Calculations on rhombohedral Na$_3$SmBr$_6$ (No. 148) with r2SCAN+rVV10 yield a field gradient Vzz (Br) of 8.13 ×10²¹ V/m², a field gradient's asymmetry (Br) of 0.14, a quadrupole coupling size (Br) of 60.7 MHz and a highest NQR line (Br) of 30.4 MHz. Calculations on trigonal Mg$_2$Rh$_3$Sb (No. 164) with r²SCAN yield an electrons per atom (filled shells, Rh 4d) of 8.7, a band centre from the Fermi level (filled shells, Rh 4d) of -2.88 eV, an electrons per atom (filled shells, Sb 5s) of 1.5, a band centre from the Fermi level (filled shells, Sb 5s) of -11.24 eV, an electrons per atom (filled shells, Sb 5p) of 3.4 and a band centre from the Fermi level (filled shells, Sb 5p) of -5.25 eV. Calculations on triclinic Gd$_2$BiAuO$_6$ (No. 2) with r²SCAN yield an energy above hull of 35 meV/atom, a cohesive energy of 5.33 eV/atom, a density of 9.39 g/cm³ and a formation energy with spin-orbit coupling of -2.213 eV/atom. Calculations on rhombohedral Na$_2$LiCrCl$_6$ (No. 146) with r2SCAN+U yield an other spins edge below the valence band top of 0.23 eV and an other spins edge above the conduction band bottom of 1.39 eV. With r2SCAN+U, we obtain for monoclinic UTiF$_7$ (No. 4) a hole mass (along b) of 5.1 m_e and a hole mass (along a) of 14 m_e. Calculations on cubic MgZrIrIn (No. 216) with r2SCAN shifted to the HSE06 gap yield a direct absorption at 589 nm of 7.5 per μm and an efficiency of an ideal solar cell 0.5 μm thick by direct absorption of 12.6 %. With r²SCAN, we obtain for monoclinic YNiZn$_3$ (No. 11) a volume of 16.7 Å³ per atom. With r²SCAN, we obtain for monoclinic Na$_3$Np$_2$VN$_6$ (No. 12) a field gradient Vzz (V) of 4.42 ×10²¹ V/m², a field gradient's asymmetry (V) of 0.07, a quadrupole coupling size (V) of 5.56 MHz and a highest NQR line (V) of 1.19 MHz. Calculations on tetragonal Pd$_5$AgBi$_2$ (No. 139) with r²SCAN yield an electrons per atom (filled shells, Bi 6p) of 3.0 and a band centre from the Fermi level (filled shells, Bi 6p) of -4.02 eV. With r²SCAN, we obtain for fassinaite (Pb$_2$(CO$_3$)(S$_2$O$_3$)) a shear modulus of 21.0 GPa, a Young's modulus of 56.0 GPa, a Poisson ratio of 0.33, a density of 5.89 g/cm³, a hydrostatic bulk modulus of 56.2 GPa and a universal anisotropy index of 0.21. Measurements on Pb2(CO3)(S2O3) (Pnma) find a density of 5.947 g/cm³ (fassinaite, calculated from lattice parameters, X-ray). Calculations on monoclinic YAlSe$_3$ (No. 6) with HSE yield a computed band gap of 2.39 eV. With r²SCAN, we obtain for hexagonal MgIr$_6$Si$_4$ (No. 187) (remark: metallic, and in good metals electrons carry most of the heat) a bulk over shear modulus of 2.58, a longitudinal sound speed of 5.34 km/s, a transverse sound speed of 2.70 km/s, a mean sound speed of 3.02 km/s, a Debye temperature of 371 K and a minimum lattice thermal conductivity of 1.0 W/(m K).